DFT (r2SCAN) predicts that Ba3In2Al2 [C2/m] has an elastic stiffness constant C11 of 54.6 GPa, an elastic stiffness constant C12 of 15.6 GPa, an elastic stiffness constant C13 of 16.2 GPa, an elastic stiffness constant C22 of 49.4 GPa, an elastic stiffness constant C23 of 13.9 GPa and an elastic stiffness constant C33 of 56.8 GPa. DFT (r2SCAN) gives BaNd2Mo4O16 [C2/c] an elastic stiffness constant C44 of 27.4 GPa, an elastic stiffness constant C55 of 24.7 GPa, an elastic stiffness constant C66 of 33.3 GPa, an elastic stiffness constant C15 of -10.6 GPa, an elastic stiffness constant C25 of 2.3 GPa and an elastic stiffness constant C35 of 3.8 GPa.